DFT results

- cubic CdS(110)/cubic K2Pt(110) stack: r2SCAN+rVV10 with HSE06 band edges valence offset (film less substrate) -1.34 eV, conduction offset (film less substrate) -1.05 eV
- tetragonal CdSiAs2(110)/orthorhombic LaScO3(100) stack: r2SCAN+rVV10 with HSE06 band edges valence offset (film less substrate) 3.05 eV, conduction offset (film less substrate) -1.34 eV
- Pmc21 AlInN2(100) [wurtzite (11-20)] on F-43m InP(110): r2SCAN+rVV10 with HSE06 band edges valence offset (film less substrate) -1.20 eV, conduction offset (film less substrate) -0.06 eV
- tetragonal MgSiAs2(110)/tetragonal ZnSiAs2(110) stack: HSE06 (remark: this method missed its lab check) valence offset (film less substrate) -0.39 eV, conduction offset (film less substrate) -0.34 eV
- tetragonal HfO2(001)/tetragonal AlGaAs2(001) [zincblende (100)] stack: r2SCAN+rVV10 with HSE06 band edges valence offset (film less substrate) -4.37 eV, conduction offset (film less substrate) 0.18 eV
- cubic Ge(110)/tetragonal Ga2AsP(100) [zincblende (110)] stack, lattice match 3: HSE06 (remark: this method missed its lab check) valence offset (film less substrate) 0.77 eV, conduction offset (film less substrate) -0.28 eV
- hexagonal YCuO2(11-22)/cubic InAs(100) stack: r2SCAN+rVV10 with HSE06 band edges valence offset (film less substrate) -1.73 eV, conduction offset (film less substrate) 1.91 eV
- orthorhombic GeAsSe(001)/tetragonal HgI2(001) stack: r2SCAN+rVV10 with HSE06 band edges valence offset (film less substrate) 0.24 eV, conduction offset (film less substrate) 0.74 eV
- cubic CdSe(110)/orthorhombic Sr3GeO(100) stack: r2SCAN+rVV10 with HSE06 band edges valence offset (film less substrate) -1.24 eV, conduction offset (film less substrate) -0.51 eV
- cubic PbTiO3(100)/cubic BN(100) stack: r2SCAN+rVV10 with HSE06 band edges valence offset (film less substrate) -0.70 eV, conduction offset (film less substrate) -3.78 eV
- P21/c TaON(11-1) on I-42d AgInTe2(001): r2SCAN+rVV10 with HSE06 band edges valence offset (film less substrate) -2.37 eV, conduction offset (film less substrate) -0.09 eV
- monoclinic CuNbO3(110)/orthorhombic CaCl2(100) stack: r2SCAN+rVV10 with HSE06 band edges valence offset (film less substrate) 1.41 eV, conduction offset (film less substrate) -3.39 eV
- trigonal Nd2O2Se(0001)/trigonal BaZnO2(10-10) stack: r2SCAN+rVV10 with HSE06 band edges (remark: 4f levels left out) valence offset (film less substrate) 1.33 eV, conduction offset (film less substrate) 0.33 eV
- tetragonal CuInS2(103)/tetragonal AgAlS2(103) stack: r2SCAN+rVV10 (remark: not checked against measurements) valence offset (film less substrate) 1.00 eV, conduction offset (film less substrate) -1.17 eV
- zircon-type HfSiO4(100)/cubic AlSb(110) stack: r2SCAN+rVV10 with HSE06 band edges valence offset (film less substrate) -4.77 eV, conduction offset (film less substrate) 0.96 eV
- cubic LaP(100)/rhombohedral RbSmO2(0001) stack: r2SCAN+rVV10 with HSE06 band edges (remark: 4f levels left out) valence offset (film less substrate) 0.17 eV, conduction offset (film less substrate) -4.64 eV
- tetragonal Dy2O2Te(103)/tetragonal BaTiO3(110) stack: r2SCAN+rVV10 with HSE06 band edges (remark: 4f levels left out) valence offset (film less substrate) 2.58 eV, conduction offset (film less substrate) 0.96 eV
- monoclinic Lu2WO6(101)/B1 KI(100) stack: r2SCAN+rVV10 with HSE06 band edges valence offset (film less substrate) -1.54 eV, conduction offset (film less substrate) -1.51 eV
- tetragonal CuInS2(101)/monoclinic PrCuS2(001) stack: r2SCAN+rVV10 with HSE06 band edges (remark: 4f levels left out) valence offset (film less substrate) -0.22 eV, conduction offset (film less substrate) -1.09 eV
- rhombohedral GeTe(11-20)/rhombohedral BaGeF6(01-12) stack: r2SCAN+rVV10 with HSE06 band edges valence offset (film less substrate) 5.78 eV, conduction offset (film less substrate) -2.07 eV
- orthorhombic SiSe2(010)/tetragonal Pb2ZrTiO6(110) [perovskite (100)] stack: r2SCAN+rVV10 with HSE06 band edges valence offset (film less substrate) -1.09 eV
- cubic BaZrO3(100)/hexagonal InGaO3(11-20) stack: r2SCAN+rVV10 with HSE06 band edges valence offset (film less substrate) -0.42 eV, conduction offset (film less substrate) 0.96 eV
- tetragonal AgInS2(110)/tetragonal CdSiAs2(110) stack: r2SCAN+rVV10 (remark: not checked against measurements) valence offset (film less substrate) -0.47 eV, conduction offset (film less substrate) -0.79 eV
- cubic Ge(110)/tetragonal CdSnP2(110) stack: r2SCAN+rVV10 with HSE06 band edges valence offset (film less substrate) 0.80 eV, conduction offset (film less substrate) 0.27 eV
- Fd-3m CoAl2O4(110) on R3c BiFeO3(11-20): r2SCAN+rVV10 with HSE06 band edges valence offset (film less substrate) 0.49 eV, conduction offset (film less substrate) 2.20 eV
- P-4m2 Ga2AsP(100) [zincblende (110)] on I-42d ZnSnP2(110): r2SCAN+rVV10 with dielectric-dependent hybrid r2SCAN band edges (remark: not checked against measurements) valence offset (film less substrate) 0.12 eV, conduction offset (film less substrate) 0.19 eV
- orthorhombic LaInO3(001)/rhombohedral Ba2NF(10-14) stack: r2SCAN+rVV10 with HSE06 band edges valence offset (film less substrate) -2.01 eV, conduction offset (film less substrate) 0.50 eV
- P63/mmc WSe2(0001) on C2/c BiO2(100): r2SCAN+rVV10 with HSE06 band edges valence offset (film less substrate) 1.14 eV, conduction offset (film less substrate) 0.25 eV
- orthorhombic Ag2O3(010)/tetragonal XeIF7(001) stack: r2SCAN+rVV10 with HSE06 band edges valence offset (film less substrate) 3.03 eV, conduction offset (film less substrate) 0.04 eV
- tetragonal SnO2(110)/tetragonal GeO2(100) stack: r2SCAN+rVV10 with HSE06 band edges valence offset (film less substrate) 0.04 eV, conduction offset (film less substrate) -0.86 eV
- F-43m CdTe(110) on F-43m LiZnP(110): r2SCAN+rVV10 with HSE06 band edges valence offset (film less substrate) -0.43 eV, conduction offset (film less substrate) -0.99 eV
- cubic GaAs(110)/tetragonal InGaAs2(100) [zincblende (110)] stack, lattice match 3: r2SCAN+rVV10 (remark: this method missed its lab check) valence offset (film less substrate) -0.10 eV, conduction offset (film less substrate) 0.59 eV